Computed values

We ran ωB97M-V//r²SCAN+rVV10 on the ligand transfer F* + SiHCl(CH3)2 → Cl* + SiHF(CH3)2, which hands Cl to a top Ga atom (originally bonded to 3 F and 2 O) on fluorinated β-Ga2O3 (010) surface with an F coverage of 11.6 nm⁻² (1.37 nm² cell) (remark: r2SCAN+rVV10 missed its lab check on barriers; the surface is metastable, as it has a lower form) and found that its activation energy Ea, referenced to the adsorbed state is 0.53 eV, its saddle-point energy relative to the separated reactants is -0.54 eV and its reverse reaction barrier with the products still adsorbed is 0.09 eV.
We ran CCSD(T)//ωB97X-D3(BJ) on gaseous CH2I2 (name: diiodomethane) and found that its IP_vert is 9.24 eV.
When the point defect Pt_{Si} in diamond cubic Si (Fd-3m, #227) (charge +1, spin 1/2, about C3v symmetry, nucleus: Si with 4 Si at 2.35 to 2.36 Å, 5.88 Å from the atom with the most spin, mean of 3 alike) is calculated with PBEsol on HSE06 geometries (remark: the isotropic part lacks core polarization), the isotropic ²⁹Si hyperfine parameter A_iso is -4.58 MHz and the anisotropic part b of the silicon-29 hyperfine interaction (where A∥ = a + 2b) is -1.46 MHz.
We ran a collision-limit estimate on ωB97M(2)//PBE0-D3(BJ) with Lindemann falloff on the gas-phase reaction Mo((CH3)3CN)2Cl2 → Mo((CH3)3CN)2Cl + Cl (remark: not checked against measurements) and found that its common logarithm of an upper bound to k in s⁻¹ at 300 °C, N2 bath gas at 100 Pa is -20.1.
We ran PBEsol on the perovskite modification of NaNbO3 (stress-free, space group R3c, pseudocubic axes a ≤ b ≤ c, single domain at 0 K and fixed strain) (remark: the same calculation in r2SCAN+rVV10 missed its lab check; functionals give different space groups; the cell is polar, so this may be a frozen ferroelectric's response) and found that its mean static relative permittivity is 52.3, its zero-frequency relative permittivity along a is 52.5, its zero-frequency dielectric constant for E ∥ b is 52.2 and its total (ionic + electronic) dielectric constant in the c direction is 52.2.
When the point defect W_{i} in BN (F-43m, #216) (in the lowest form on its migration path) is calculated with r2SCAN (remark: a rival form or path lies close; not checked against measurements), the relaxation volume of the defect with charge +2, electron chemical potential at the VBM is 25.8 Å3 and the V_rel (q = +2, EF = CBM) is 26.9 Å3.
When an unsupported 6-cation-layer slab model of the brookite TiO2 (100) surface (indexed on a 9.2 × 5.4 × 5.1 Å cell, at -2% biaxial strain, bare) is calculated with one-shot HSE06 on r²SCAN+rVV10 orbitals and geometries (remark: not checked against measurements), the E_surf (mean of both faces, relative to the equally strained crystal) is 1.14 J/m2.
When the reaction SiHCl3(g) → SiHCl2* + Cl* (dissociative adsorption) at the two atoms of one dimer (bare Si and bare Si) on Si(001)-(2×1) with spectator H adatoms and a single Ge atom buried directly below the reaction site (2.36 nm² cell) is calculated with r²SCAN+rVV10 (remark: this method missed its lab check on barriers), the Ea (relative to the adsorbed state) is 0.17 eV, the ΔETS with reactants at infinite separation as reference is -0.16 eV, the reverse barrier is 2.25 eV and the overall energy barrier (largest rise from any state to a later one) is 0.17 eV.